Relaxed structures from a DFT study of an O vacancy near the interface of monoclinic ZrO2(001) on amorphous SiO2

They can include metastable forms and reference structures, such as a clean host or a free molecule. Learned potentials proposed many of the starting structures, and made any amorphous part.

A periodic cell (O177Si39Zr50, charge +1, net moment 1 μB), relaxed in r2SCAN:
266
Lattice="11.5549 0 0 0.1303 11.6515 0 0 0 26.6745" pbc="T T T"
O 3.549 11.447 0.049
O 10.623 1.801 0.105
O 0.545 4.083 0.061
O 2.734 8.723 0.07
O 8 8.887 0.12
O 1.179 6.742 0.164
O 6.259 4.23 0.348
O 7.593 0.238 0.592
O 2.84 2.309 0.568
O 9.76 5.345 0.552
Zr 5.808 11.501 0.656
O 5.359 7.107 0.772
Zr 10.068 9.019 1.056
Zr 3.493 6.858 1.23
Zr 0.823 2.233 1.258
Zr 7.879 4.501 1.278
Zr 9.243 0.773 1.445
Zr 4.822 3.216 1.446
Zr 2.469 10.209 1.527
Zr 0.14 5.603 1.61
Zr 6.84 8.02 1.662
O 1.221 0.293 1.775
O 8.415 2.68 1.847
O 3.676 4.934 1.754
O 5.927 9.819 1.888
O 10.817 7.418 2.078
O 5.531 1.437 2.38
O 7.792 6.208 2.472
O 10.213 10.754 2.455
O 0.932 3.815 2.576
O 3.338 8.433 2.571
O 10.938 1.735 2.777
O 1.787 6.329 2.809
O 8.681 8.692 2.756
O 3.887 11.038 2.841
O 6.373 4.016 2.871
O 10.4 5.138 3.237
O 8.197 0.536 3.306
O 3.595 2.884 3.273
O 1.288 9.802 3.288
O 5.906 7.627 3.491
Zr 0.369 11.63 3.713
Zr 7.225 2.291 3.753
Zr 2.645 4.63 3.783
Zr 9.584 7.015 3.775
Zr 4.909 9.447 3.804
Zr 4.016 1.058 4.072
Zr 8.758 10.373 4.139
Zr 10.953 3.367 4.205
Zr 6.381 5.725 4.209
Zr 1.774 8.016 4.188
O 1.964 0.786 4.446
O 4.37 5.42 4.505
O 6.73 10.083 4.509
O 8.948 3.029 4.566
O 11.334 7.566 4.643
O 5.913 1.327 5.08
O 1.318 3.658 5.149
O 10.646 10.632 5.094
O 8.288 5.976 5.15
O 3.67 8.329 5.186
O 11.26 1.473 5.394
O 6.68 3.81 5.445
O 9.051 8.445 5.428
O 4.446 10.816 5.411
O 2.101 6.111 5.461
O 3.623 2.075 5.948
O 10.584 4.439 5.993
O 1.373 9.057 5.963
O 8.358 11.411 5.957
O 6.007 6.662 6.083
Zr 1.613 1.738 6.366
Zr 8.555 4.079 6.428
Zr 3.967 6.402 6.448
Zr 10.944 8.676 6.435
Zr 6.351 11.044 6.377
Zr 9.988 0.415 6.771
Zr 5.364 2.769 6.774
Zr 3.145 9.728 6.806
Zr 0.78 5.101 6.856
Zr 7.764 7.401 6.851
O 2.182 11.534 7.104
O 9.075 2.261 7.213
O 4.426 4.577 7.205
O 6.802 9.2 7.173
O 11.441 6.915 7.324
O 6.253 1.057 7.718
O 10.963 10.36 7.709
O 1.657 3.381 7.772
O 8.637 5.702 7.826
O 4.037 8.02 7.821
O 0.116 1.28 8.023
O 4.837 10.59 8.006
O 7.085 3.639 8.067
O 2.479 5.951 8.114
O 9.441 8.244 8.109
O 8.87 0.07 8.572
O 4.297 2.446 8.596
O 2.012 9.36 8.561
O 11.22 4.732 8.684
O 6.704 7.081 8.745
Zr 7.982 1.885 8.995
Zr 5.719 8.879 9.038
Zr 1.107 11.195 8.973
Zr 3.355 4.241 9.069
Zr 10.317 6.565 9.173
Zr 4.736 0.604 9.361
Zr 9.454 9.914 9.432
Zr 0.159 2.915 9.451
Zr 7.152 5.249 9.514
Zr 2.515 7.615 9.535
O 2.732 0.234 9.75
O 7.46 9.588 9.819
O 9.72 2.423 9.972
O 5.142 4.913 9.959
O 0.542 7.136 10.022
O 6.633 0.849 10.333
O 11.339 10.21 10.28
O 2.029 3.204 10.381
O 9.021 5.423 10.476
O 4.449 7.805 10.471
O 0.47 0.991 10.636
O 7.403 3.315 10.62
O 5.193 10.314 10.606
O 2.868 5.643 10.731
O 9.775 7.974 10.827
O 4.346 1.651 11.143
O 2.122 8.932 11.183
O 9.036 11.059 11.213
O 11.335 3.911 11.339
Zr 2.326 1.222 11.633
O 6.753 6.178 11.615
Zr 9.284 3.649 11.691
Zr 4.746 5.964 11.75
Zr 7.119 10.549 11.712
Zr 0.117 8.325 11.816
Zr 6.172 2.222 11.881
Zr 10.827 11.643 11.935
Zr 3.877 9.547 11.993
Zr 1.56 4.641 12.131
O 3.064 11.245 12.436
Zr 8.478 7.094 12.492
O 7.588 8.836 12.478
O 5.031 3.884 12.606
O 1.483 6.95 12.672
O 11.07 9.921 12.789
O 9.702 1.675 12.925
O 2.563 2.923 12.948
O 7.264 0.692 12.98
O 7.664 3.103 13.148
O 4.024 7.785 13.108
O 0.718 0.659 13.24
O 9.425 4.988 13.174
O 5.506 10.618 13.188
O 10.573 7.125 13.297
O 3.302 5.461 13.398
Si 4.021 3.112 13.647
O 4.794 1.605 13.696
O 0.466 4.836 13.744
Si 2.731 6.958 13.7
Si 8.299 1.732 13.753
Si 10.658 5.627 14.033
Si 5.061 0.063 14.337
O 1.603 9.919 14.355
O 8.168 7.007 14.48
Si 0.858 11.398 14.565
O 10.888 11.144 15.105
O 3.903 3.537 15.156
O 2.295 7.502 15.169
O 3.947 11.149 15.156
O 8.232 1.702 15.376
O 6.158 0.271 15.492
O 10.441 5.383 15.619
Si 1.629 8.908 15.643
O 9.08 9.212 15.617
O 1.533 0.409 15.825
Si 8.357 7.766 15.88
O 11.642 8.803 16.111
Si 10.445 9.919 16.084
Si 6.913 1.417 16.33
Si 2.943 11.232 16.403
O 6.024 2.774 16.522
O 6.906 7.971 16.537
Si 4.633 3.625 16.582
O 2.501 9.701 16.773
O 4.816 5.205 16.854
Si 10.374 5.902 17.145
O 9.197 7.008 17.073
O 0.249 6.55 17.539
O 10.265 10.558 17.54
O 3.468 0.354 17.65
O 3.562 3.017 17.62
O 4.672 7.779 17.72
O 7.228 0.814 17.795
Si 6.169 8.419 17.883
Si 4.281 6.222 18.004
O 6.372 10.012 17.993
O 2.704 6.067 18.235
O 10.128 4.771 18.323
Si 3.124 1.722 18.462
O 1.548 1.711 18.787
Si 1.25 6.454 18.796
Si 7.09 11.212 18.813
Si 10.134 10.783 19.119
O 5.075 5.742 19.329
O 6.738 7.797 19.285
O 10.807 0.472 19.526
O 1.338 7.876 19.54
O 8.543 10.849 19.46
O 4.031 1.77 19.785
Si 10.844 4.471 19.779
O 0.663 5.338 19.816
Si 0.412 1.52 19.931
O 10.852 9.554 19.901
O 6.027 11.533 19.988
O 11.213 2.933 20.077
Si 6.234 6.518 20.129
O 7.476 5.537 20.396
Si 0.745 9.061 20.431
O 1.848 10.262 20.44
Si 4.86 0.82 20.784
O 9.891 4.897 21.025
O 1.194 1.008 21.287
O 3.705 -0.001 21.612
Si 8.411 5.05 21.618
O 5.547 6.911 21.563
Si 2.234 11.335 21.609
O 5.83 1.75 21.679
O 5.296 4.286 22.023
O 0.558 8.566 21.97
O 7.806 3.627 22.186
Si 6.293 3.077 22.442
Si 5.114 5.777 22.626
O 8.367 6.205 22.782
O 1.791 10.628 23.032
O 3.598 5.851 23.15
Si 0.845 9.326 23.358
O 6.045 5.926 23.947
O 6.085 2.699 24.014
Si 7.474 6.655 24.069
O 11.033 9.751 24.077
O 7.229 8.231 24.304
O 10.366 0.576 24.406
O 1.71 4.736 24.444
O 1.528 8.247 24.376
O 11.358 2.959 24.479
Si 3.213 5.253 24.597
O 8.525 10.419 24.602
O 3.579 1.625 24.677
O 10.793 5.501 24.83
Si 10.068 10.733 24.902
Si 4.858 2.606 25.03
Si 0.321 4.348 25.132
O 4.172 4.093 25.189
Si 11.25 1.573 25.271
Si 7.425 9.478 25.34
O 8.23 6.081 25.395
O 3.254 6.558 25.604
O 1.208 1.084 25.739
O 6.099 10.311 25.721
Si 1.985 7.667 25.776
Si 9.783 6.253 25.851
Si 2.837 1.151 26.049
O 10.238 7.755 26.113
O 5.306 1.916 26.445
O 10.277 10.723 26.515

A periodic cell (O177Si39Zr50), relaxed in r2SCAN:
266
Lattice="11.5549 0 0 0.1303 11.6515 0 0 0 26.6745" pbc="T T T"
O 0.588 4.212 0.091
O 3.174 8.641 0.092
O 10.628 1.846 0.152
O 6.362 4.18 0.365
O 0.955 7.194 0.351
O 7.61 0.261 0.527
O 9.745 5.481 0.523
O 5.72 7.049 0.492
Zr 5.849 11.489 0.533
O 2.862 2.346 0.551
Zr 11.055 9.11 1.015
Zr 0.852 2.233 1.273
Zr 7.96 4.493 1.317
Zr 4.042 6.952 1.346
Zr 9.27 0.685 1.421
Zr 4.863 3.213 1.444
Zr 2.525 10.16 1.397
Zr 7.06 8.109 1.561
Zr 0.139 5.655 1.662
O 1.273 0.319 1.777
O 3.846 5.01 1.835
O 5.895 9.802 1.802
O 8.461 2.649 1.874
O 10.783 7.431 2.199
O 5.539 1.439 2.368
O 10.252 10.694 2.443
O 7.796 6.198 2.517
O 0.918 3.801 2.588
O 3.266 8.487 2.586
O 10.953 1.682 2.796
O 6.404 3.982 2.886
O 1.75 6.275 2.874
O 3.871 11.016 2.895
O 8.55 8.634 2.95
O 1.072 9.664 3.025
O 5.561 7.429 3.109
O 3.545 2.85 3.214
O 10.349 5.091 3.199
O 8.176 0.462 3.253
Zr 7.246 2.24 3.725
Zr 4.881 9.419 3.745
Zr 0.384 11.584 3.674
Zr 2.649 4.617 3.779
Zr 9.552 7.011 3.801
Zr 4.016 1.048 4.045
Zr 1.741 8.002 4.134
Zr 8.759 10.326 4.121
Zr 10.949 3.344 4.19
Zr 6.354 5.718 4.154
O 1.962 0.712 4.474
O 6.705 9.975 4.515
O 8.949 2.975 4.586
O 4.376 5.312 4.58
O 11.339 7.51 4.706
O 5.905 1.297 5.061
O 1.306 3.646 5.148
O 10.634 10.627 5.081
O 8.239 5.954 5.164
O 3.64 8.309 5.153
O 11.263 1.463 5.405
O 6.676 3.793 5.449
O 4.444 10.786 5.415
O 2.111 6.104 5.483
O 9.079 8.422 5.504
O 3.614 2.1 5.915
O 5.981 6.796 5.948
O 1.36 9.159 5.851
O 8.335 11.411 5.927
O 10.571 4.454 5.97
Zr 1.607 1.719 6.354
Zr 8.544 4.064 6.412
Zr 3.97 6.391 6.429
Zr 10.967 8.66 6.44
Zr 6.338 11.017 6.353
Zr 9.971 0.399 6.74
Zr 5.355 2.758 6.75
Zr 0.771 5.091 6.838
Zr 7.753 7.389 6.84
Zr 3.136 9.718 6.766
O 2.21 11.541 7.136
O 9.082 2.252 7.224
O 4.478 4.597 7.244
O 6.829 9.208 7.208
O 11.478 6.919 7.362
O 6.235 1.049 7.701
O 10.948 10.363 7.701
O 1.649 3.377 7.766
O 8.624 5.695 7.823
O 4.02 8.027 7.799
O 0.114 1.264 8.026
O 4.831 10.574 8.006
O 7.087 3.623 8.067
O 2.481 5.936 8.116
O 9.445 8.221 8.139
O 1.951 9.32 8.507
O 8.836 0.045 8.55
O 4.266 2.425 8.575
O 11.2 4.713 8.671
O 6.646 7.042 8.699
Zr 7.977 1.868 8.982
Zr 5.707 8.869 9.022
Zr 1.099 11.178 8.961
Zr 3.352 4.233 9.057
Zr 10.316 6.553 9.176
Zr 4.723 0.594 9.341
Zr 0.15 2.902 9.437
Zr 9.433 9.905 9.417
Zr 7.146 5.231 9.494
Zr 2.494 7.606 9.508
O 2.727 0.187 9.775
O 7.451 9.535 9.848
O 9.714 2.396 9.986
O 5.141 4.885 9.972
O 0.534 7.114 10.042
O 6.614 0.836 10.321
O 11.314 10.197 10.274
O 2.016 3.19 10.377
O 4.424 7.79 10.45
O 9.005 5.405 10.47
O 0.467 0.977 10.634
O 7.396 3.301 10.614
O 5.186 10.3 10.602
O 2.858 5.628 10.721
O 9.767 7.954 10.846
O 4.333 1.645 11.134
O 2.104 8.951 11.153
O 9.014 11.067 11.198
O 11.325 3.909 11.331
Zr 2.318 1.209 11.629
O 6.747 6.197 11.61
Zr 9.275 3.648 11.684
Zr 4.741 5.96 11.728
Zr 7.108 10.536 11.709
Zr 0.101 8.333 11.811
Zr 6.159 2.215 11.864
Zr 10.805 11.646 11.917
Zr 3.852 9.553 11.972
Zr 1.555 4.633 12.108
Zr 8.469 7.099 12.5
O 7.611 8.852 12.519
O 3.055 11.247 12.467
O 5.024 3.871 12.599
O 1.477 6.967 12.662
O 11.045 9.932 12.789
O 9.687 1.669 12.931
O 2.552 2.918 12.947
O 7.247 0.694 12.975
O 7.651 3.106 13.14
O 4.017 7.798 13.091
O 0.681 0.642 13.246
O 9.429 4.985 13.18
O 5.497 10.611 13.182
O 10.564 7.134 13.306
O 3.302 5.465 13.372
Si 4.014 3.105 13.639
O 4.768 1.592 13.702
Si 8.278 1.734 13.746
O 0.472 4.844 13.731
Si 2.732 6.959 13.677
Si 10.665 5.635 14.027
Si 5.042 0.049 14.332
O 1.587 9.893 14.342
O 8.143 7 14.495
Si 0.829 11.367 14.56
O 3.92 3.564 15.142
O 2.312 7.479 15.159
O 3.945 11.105 15.162
O 10.879 11.098 15.156
O 8.205 1.709 15.371
O 6.137 0.266 15.49
O 10.478 5.411 15.62
Si 1.618 8.872 15.621
O 9.059 9.181 15.694
O 1.526 0.39 15.803
Si 8.313 7.737 15.906
O 11.629 8.721 16.057
Si 10.454 9.854 16.119
Si 6.896 1.406 16.331
Si 2.922 11.202 16.391
O 5.995 2.754 16.553
Si 4.606 3.613 16.589
O 6.861 7.962 16.557
O 2.46 9.678 16.765
O 4.785 5.186 16.908
O 9.114 6.932 17.094
Si 10.342 5.884 17.154
O 3.441 0.319 17.643
O 3.502 2.985 17.58
O 0.15 6.613 17.63
O 10.367 10.428 17.613
O 4.615 7.78 17.706
O 7.245 0.787 17.783
Si 6.112 8.417 17.895
Si 4.208 6.23 18.013
O 6.333 10.011 18.008
O 2.622 6.087 18.19
O 10.135 4.692 18.276
Si 3.098 1.692 18.444
O 1.529 1.674 18.798
Si 1.197 6.453 18.839
Si 7.098 11.195 18.812
Si 10.158 10.711 19.175
O 6.642 7.805 19.314
O 4.937 5.784 19.383
O 8.551 10.793 19.438
O 10.806 0.423 19.558
O 4.038 1.763 19.741
O 1.32 7.831 19.658
Si 10.819 4.418 19.752
O 0.641 5.282 19.813
Si 0.404 1.481 19.953
O 10.853 9.524 20.043
O 6.067 11.562 20.001
O 11.189 2.888 20.089
Si 6.132 6.529 20.163
O 7.372 5.524 20.348
O 1.859 10.236 20.5
Si 0.759 9.032 20.556
Si 4.872 0.846 20.767
O 9.821 4.877 20.942
O 1.202 0.992 21.306
O 3.728 0.016 21.595
O 5.802 1.82 21.649
Si 8.355 5.083 21.553
O 5.489 6.924 21.612
Si 2.263 11.332 21.643
O 5.201 4.327 22.116
O 0.647 8.56 22.107
O 7.748 3.687 22.172
Si 6.246 3.13 22.453
O 8.367 6.29 22.648
Si 5.096 5.826 22.734
O 1.879 10.654 23.087
O 3.627 5.978 23.366
Si 0.966 9.344 23.486
O 6.092 2.701 24.013
O 6.14 5.951 23.959
Si 7.529 6.771 23.967
O 7.206 8.348 24.078
O 11.147 9.802 24.171
O 10.377 0.619 24.442
O 1.732 4.611 24.417
O 1.699 8.321 24.52
O 11.207 3.085 24.561
O 8.596 10.451 24.558
O 3.582 1.667 24.655
Si 3.175 5.236 24.729
O 10.938 5.721 24.892
Si 10.114 10.76 24.948
Si 4.871 2.619 25.037
Si 0.319 4.439 25.164
Si 7.391 9.548 25.182
Si 11.212 1.661 25.299
O 4.215 4.108 25.254
O 8.358 6.274 25.256
O 6.096 10.477 25.5
O 1.198 1.213 25.719
O 3.041 6.379 25.89
Si 9.844 6.459 25.865
Si 2.83 1.2 26.025
Si 2.055 7.765 25.988
O 10.224 7.974 26.174
O 5.319 1.907 26.434
O 7.804 8.897 26.609
O 10.314 10.774 26.564
O 3.532 11.472 26.661

A periodic cell (O177Si39Zr50, charge +1, net moment 1 μB), relaxed in r2SCAN:
266
Lattice="11.5549 0 0 0.1303 11.6515 0 0 0 26.6745" pbc="T T T"
O 10.659 1.728 0.105
O 0.507 4.019 0.072
O 1.033 6.59 0.118
O 8.094 8.795 0.053
O 3.584 11.41 0.084
O 6.266 4.298 0.337
O 2.124 8.76 0.306
O 2.841 2.273 0.539
O 9.755 5.383 0.483
O 7.642 0.211 0.577
Zr 5.837 11.525 0.696
O 5.242 7.271 0.817
Zr 3.299 6.879 0.998
Zr 10 9.1 1.04
Zr 0.843 2.24 1.252
Zr 7.881 4.551 1.268
Zr 4.808 3.279 1.406
Zr 9.223 0.859 1.468
Zr 0.084 5.556 1.618
Zr 6.79 8.03 1.627
Zr 2.519 10.267 1.621
O 3.634 4.971 1.74
O 1.216 0.287 1.777
O 8.414 2.726 1.845
O 6.007 9.869 1.934
O 10.705 7.417 1.988
O 5.555 1.494 2.383
O 7.779 6.249 2.434
O 10.206 10.778 2.365
O 0.916 3.812 2.583
O 3.355 8.501 2.585
O 10.94 1.745 2.775
O 1.731 6.369 2.754
O 8.653 8.739 2.766
O 3.973 11.082 2.818
O 6.367 4.057 2.856
O 3.585 2.908 3.243
O 10.339 5.137 3.226
O 1.21 9.803 3.204
O 8.203 0.576 3.316
O 5.947 7.658 3.511
Zr 0.226 0.007 3.71
Zr 2.656 4.681 3.728
Zr 9.56 7.057 3.748
Zr 7.201 2.334 3.757
Zr 4.921 9.441 3.809
Zr 4.029 1.102 4.066
Zr 1.798 8.03 4.144
Zr 8.727 10.396 4.13
Zr 10.95 3.386 4.212
Zr 6.371 5.757 4.197
O 1.968 0.777 4.426
O 4.368 5.431 4.505
O 6.732 10.105 4.535
O 8.944 3.037 4.566
O 11.329 7.605 4.578
O 5.909 1.347 5.08
O 1.323 3.686 5.135
O 8.278 5.998 5.131
O 10.624 10.662 5.054
O 3.676 8.335 5.188
O 11.265 1.492 5.386
O 6.674 3.822 5.433
O 2.093 6.148 5.419
O 9.052 8.465 5.42
O 4.437 10.828 5.401
O 3.62 2.098 5.929
O 1.371 9.109 5.897
O 10.579 4.457 5.984
O 8.35 11.425 5.964
O 6 6.672 6.085
Zr 1.614 1.756 6.356
Zr 8.55 4.093 6.418
Zr 3.961 6.417 6.435
Zr 10.952 8.69 6.398
Zr 6.342 11.056 6.383
Zr 9.978 0.432 6.76
Zr 5.36 2.787 6.776
Zr 0.787 5.115 6.832
Zr 7.763 7.415 6.84
Zr 3.138 9.743 6.792
O 2.186 11.557 7.096
O 9.073 2.279 7.209
O 4.422 4.59 7.2
O 6.795 9.21 7.169
O 11.441 6.932 7.287
O 6.246 1.073 7.717
O 10.958 10.373 7.677
O 1.656 3.391 7.758
O 8.634 5.714 7.81
O 4.028 8.034 7.814
O 0.113 1.293 8.013
O 4.829 10.601 7.998
O 7.079 3.652 8.057
O 2.47 5.963 8.087
O 9.441 8.254 8.093
O 1.988 9.365 8.529
O 8.87 0.084 8.564
O 4.284 2.454 8.586
O 11.224 4.747 8.663
O 6.704 7.091 8.738
Zr 7.976 1.895 8.99
Zr 5.712 8.885 9.03
Zr 1.099 11.208 8.959
Zr 3.346 4.253 9.056
Zr 10.312 6.575 9.154
Zr 4.727 0.613 9.357
Zr 0.152 2.929 9.44
Zr 9.447 9.921 9.415
Zr 7.149 5.26 9.506
Zr 2.508 7.628 9.52
O 2.724 0.234 9.745
O 7.455 9.598 9.806
O 5.137 4.917 9.948
O 9.716 2.431 9.963
O 0.535 7.149 9.999
O 6.626 0.856 10.325
O 11.331 10.22 10.26
O 2.024 3.211 10.37
O 9.02 5.426 10.457
O 4.444 7.81 10.458
O 0.465 1 10.628
O 7.397 3.321 10.614
O 5.186 10.319 10.594
O 2.859 5.651 10.709
O 9.77 7.98 10.811
O 4.338 1.652 11.138
O 2.117 8.942 11.16
O 9.029 11.066 11.199
O 11.329 3.919 11.325
Zr 2.318 1.223 11.63
O 6.75 6.181 11.604
Zr 9.276 3.652 11.684
Zr 4.742 5.966 11.735
Zr 7.114 10.555 11.7
Zr 0.108 8.332 11.8
Zr 10.688 0 11.921
Zr 6.166 2.225 11.878
Zr 3.873 9.551 11.982
Zr 1.558 4.643 12.116
O 3.051 11.245 12.429
Zr 8.472 7.102 12.487
O 7.583 8.843 12.466
O 5.025 3.882 12.598
O 1.479 6.954 12.649
O 11.055 9.925 12.772
O 9.693 1.679 12.918
O 2.558 2.923 12.944
O 7.258 0.695 12.971
O 7.658 3.105 13.146
O 4.019 7.784 13.089
O 0.697 0.647 13.241
O 9.418 4.996 13.158
O 5.498 10.619 13.171
O 10.567 7.13 13.282
O 3.295 5.46 13.374
Si 4.017 3.111 13.645
O 4.786 1.602 13.694
O 0.461 4.842 13.725
Si 2.725 6.956 13.679
Si 8.29 1.731 13.75
Si 10.653 5.632 14.017
Si 5.052 0.056 14.329
O 1.588 9.901 14.338
O 8.159 7.012 14.471
Si 0.839 11.377 14.562
O 3.938 11.129 15.139
O 10.879 11.115 15.128
O 3.913 3.545 15.152
O 2.295 7.484 15.151
O 8.221 1.688 15.372
O 6.152 0.249 15.482
O 10.434 5.377 15.598
Si 1.618 8.884 15.625
O 9.063 9.197 15.648
O 1.528 0.391 15.812
Si 8.337 7.748 15.886
O 11.631 8.756 16.078
Si 10.445 9.881 16.103
Si 6.909 1.386 16.333
Si 2.935 11.208 16.388
O 6.013 2.738 16.53
O 6.883 7.937 16.539
Si 4.628 3.598 16.589
O 2.486 9.679 16.754
O 4.828 5.171 16.885
Si 10.358 5.876 17.131
O 9.17 6.97 17.07
O 0.22 6.541 17.534
O 3.466 0.322 17.634
O 3.544 2.98 17.607
O 10.312 10.474 17.583
O 4.65 7.751 17.717
O 7.232 0.769 17.79
Si 6.149 8.385 17.889
Si 4.255 6.196 18.01
O 6.366 9.976 17.998
O 2.673 6.034 18.188
O 10.126 4.724 18.289
Si 3.112 1.683 18.453
O 1.536 1.662 18.775
Si 1.233 6.431 18.779
Si 7.09 11.172 18.819
Si 10.146 10.724 19.157
O 6.706 7.758 19.293
O 5.004 5.734 19.366
O 10.799 0.432 19.541
O 1.341 7.851 19.523
O 8.544 10.798 19.46
O 4.019 1.727 19.773
Si 10.837 4.433 19.75
O 0.651 5.309 19.794
Si 0.407 1.482 19.929
O 10.863 9.519 19.983
O 6.024 11.499 19.99
O 11.21 2.899 20.058
Si 6.196 6.483 20.144
O 7.434 5.481 20.361
Si 0.774 9.01 20.465
O 1.86 10.228 20.459
Si 4.852 0.79 20.782
O 9.87 4.867 20.979
O 1.194 0.984 21.285
O 5.831 1.739 21.645
Si 8.395 5.03 21.576
O 5.556 6.872 21.596
Si 2.223 11.308 21.629
O 3.828 11.632 21.629
O 0.671 8.466 21.997
O 5.285 4.254 22.083
O 7.805 3.618 22.184
Si 6.3 3.045 22.445
Si 5.117 5.753 22.68
O 8.378 6.227 22.702
O 1.738 10.617 23.046
O 3.627 5.863 23.238
Si 0.751 9.329 23.359
O 10.805 9.813 23.726
O 6.137 2.59 24.004
O 6.112 5.902 23.958
Si 7.505 6.695 23.993
O 7.225 8.268 24.234
O 10.331 0.598 24.38
O 11.422 2.899 24.48
O 1.784 4.651 24.488
O 1.19 8.429 24.635
O 8.432 10.5 24.609
O 3.639 1.506 24.683
Si 3.267 5.237 24.692
O 10.829 5.408 24.758
Si 10.009 10.737 24.764
Si 4.897 2.523 25.012
Si 0.383 4.291 25.124
O 4.22 3.985 25.15
Si 11.28 1.515 25.261
O 8.325 6.205 25.313
Si 7.414 9.465 25.324
O 1.23 0.993 25.717
Si 9.872 6.226 25.753
O 3.408 6.364 25.79
O 6.096 10.239 25.819
O 10.506 7.734 25.938
Si 2.851 1.087 26.039
Si 0.774 8.095 26.18
O 10.378 10.575 26.341
O 5.352 1.906 26.464
